DFT results

Calculations on Pca2_1 ZrO<sub>2</sub>:Ge with 6.25% Ge on the cation sublattice and 1.56% uncompensated O vacancies on the O sublattice (stress-free, one quasi-random Zr30Ge2O63 cell, uniform polarization reversal through the tetragonal structure) with r2SCAN+rVV10 (remark: not checked against measurements) yield a switching barrier of 22.5 meV per formula unit, an energy of the reversed state relative to the start, with the dopants left in place of 20.7 meV per formula unit and a spontaneous polarization (half the charge switched along c) of 41.2 μC/cm². Calculations on Al-doped polar orthorhombic HfO<sub>2</sub> (Pca2₁) with Al on 6.25% of cation sites and charge-compensating vacancies on 1.56% of O sites ((001) film at +1% biaxial strain, one quasi-random Hf30Al2O63 cell, uniform polarization reversal with oxygen crossing the cation planes, through Pbcm) with HSE06 on r2SCAN+rVV10 geometries (remark: not checked against measurements) yield a switching barrier of 199.2 meV per formula unit. With PBEsol, we obtain for HfO<sub>2</sub> (polar orthorhombic, No. 29) doped with Al and Ta on 3.12% and 3.12% of the cation sites respectively (stress-free, one quasi-random Hf30AlTaO64 cell, lowest unconstrained path found for polarization reversal in 32 formula units) (remark: not checked against measurements) a switching barrier of 58.5 meV per formula unit. With PBEsol, we obtain for Ba-doped polar orthorhombic HfO<sub>2</sub> (Pca2₁) with Ba on 3.12% of cation sites and charge-compensating vacancies on 1.56% of O sites ((001) film at +1% biaxial strain, one quasi-random Hf31BaO63 cell, lowest unconstrained path found for polarization reversal in 32 formula units) (remark: not checked against measurements; the path passes a structure below both polar states) a switching barrier of 30.7 meV per formula unit. With HSE06 on r2SCAN+rVV10 geometries, we obtain for Pca2_1 HfO<sub>2</sub>:Sn with 6.25% Sn on the cation sublattice and 3.12% uncompensated O vacancies on the O sublattice (stress-free, one quasi-random Hf30Sn2O62 cell, uniform polarization reversal with the polar and spacer layers swapping roles) (remark: not checked against measurements; may be too low, as this method's own top may lie elsewhere; another path to the same state is lower) a switching barrier of 55.1 meV per formula unit. Calculations on Pca2₁ Hf<sub>0.5</sub>Zr<sub>0.5</sub>O<sub>2</sub> with 9.38% Ti on the cation sites (stress-free, one quasi-random Zr15Hf14Ti3O64 cell, uniform polarization reversal through the tetragonal structure) with r2SCAN (remark: not checked against measurements) yield a switching barrier of 51.5 meV per formula unit, an energy of the reversed state relative to the start, with the dopants left in place of 6.5 meV per formula unit and a spontaneous polarization (half the charge switched along c) of 47.8 μC/cm². With PBEsol, we obtain for wurtzite AlN with Hf on 6.25% of the cation sites and compensating vacancies on 2.08% of the cation sites (stress-free, one quasi-random Al44Hf3N48 cell, uniform polarization reversal through the layered hexagonal structure) (remark: not checked against measurements) a switching barrier of 145.6 meV per formula unit, an energy of the reversed state relative to the start, with the dopants left in place of 2.3 meV per formula unit and a spontaneous polarization (half the charge switched along c) of 127.1 μC/cm². With r2SCAN, we obtain for wurtzite GaN alloyed with Sc at 4.17% of the cation sites (stress-free, one quasi-random Ga46Sc2N48 cell, uniform polarization reversal through the layered hexagonal structure) (remark: not checked against measurements) a switching barrier of 457.2 meV per formula unit and an energy of the reversed state relative to the start, with the dopants left in place of 0.0 meV per formula unit. Calculations on Mg/O co-substituted wurtzite GaN (2.08% of cation sites Mg, 2.08% of anion sites O) (stress-free, one quasi-random Ga47MgN47O cell, uniform polarization reversal through the layered hexagonal structure) with LDA (remark: not checked against measurements) yield a switching barrier of 464.7 meV per formula unit and an energy of the reversed state relative to the start, with the dopants left in place of 0.0 meV per formula unit. With PBEsol, we obtain for wurtzite GaN alloyed with Y at 33.3% of the cation sites ((0001) film at -2% biaxial strain, one quasi-random Ga32Y16N48 cell, lowest unconstrained path found for polarization reversal in 48 formula units) (remark: not checked against measurements) a switching barrier of 50.3 meV per formula unit. With r2SCAN, we obtain for Ca-Ge co-doped wurtzite GaN with 8.33% Ca and 8.33% Ge on the cation sites (stress-free, one quasi-random Ga40Ca4Ge4N48 cell, uniform polarization reversal through the layered hexagonal structure) (remark: not checked against measurements) a switching barrier of 430.8 meV per formula unit, an energy of the reversed state relative to the start, with the dopants left in place of 2.8 meV per formula unit and a spontaneous polarization (half the charge switched along c) of 130.2 μC/cm². Calculations on Ge-doped o-ZrO<sub>2</sub> (Pca2₁) at 12.5% of the cation sites, with the dopants layered in successive adjacent cation planes perpendicular to a (stress-free, Zr28Ge4O64 cell, lowest unconstrained path found for polarization reversal in 32 formula units) with HSE06 on r2SCAN+rVV10 geometries (remark: not checked against measurements) yield a switching barrier of 16.6 meV per formula unit.